First-principles data

Cs4H2BrCl (P2/m, #10) | r²SCAN+rVV10 | formation energy per atom: -1.2 eV per atom
Ba7AgGa5Se15 (P31c, #159) | r²SCAN+rVV10 | shortest Ga–Se bond length: 2.32 Å | shortest Ag–Se bond length: 2.62 Å | shortest Ba–Se bond length: 3.23 Å
ScMgCd2 (Fm-3m, #225) | r2SCAN meta-GGA | scandium 3d density of states at the Fermi energy per eV per scandium atom: 0.77 | cadmium 4d density of states at the Fermi energy per eV per cadmium atom: 0.009
Cs2MnSnBr6 (Fm-3m) | r²SCAN+U+rVV10 shifted to the HSE06 gap | zero-frequency electronic refractive index: 2.04 | high-frequency dielectric constant ε_∞: 4.16 | refractive index at 589 nm: 2.16 | Abbe coefficient: 9.9 | absorption threshold for vertical transitions at α = 1 μm⁻¹: 3.02 eV | calculated excess of the optical onset over the energy gap: 0.30 eV
LaBiO4 (P21/c, #14) | r2SCAN meta-GGA | CBM effective mass: 0.64 m_0
BaPd5P2 (Immm, #71) | r2SCAN meta-GGA | barium 5d density of states at the Fermi energy per eV per barium atom: 0.48 | palladium 4d density of states at the Fermi energy per eV per palladium atom: 0.50 | phosphorus 3p density of states at the Fermi energy per eV per phosphorus atom: 0.77
Pb2Mn2CrO9 (P-1, #2) | r²SCAN+U shifted to the HSE06 gap | absorption threshold for vertical transitions at α = 1 μm⁻¹: 2.84 eV | calculated excess of the optical onset over the energy gap: 0.16 eV | absorption threshold for vertical transitions at α = 10 μm⁻¹: 3.26 eV | direct optical absorption coefficient α at λ = 589 nm: 0.00 per μm | ideal solar cell efficiency η (thickness L = 0.5 μm, direct absorption): 6.5 %
TmIn3 (Pm-3m) | r2SCAN meta-GGA | 11 component of the elastic stiffness tensor in Voigt notation: 94.1 GPa | 12 component of the elastic stiffness tensor in Voigt notation: 47.0 GPa | 44 component of the elastic stiffness tensor in Voigt notation: 27.2 GPa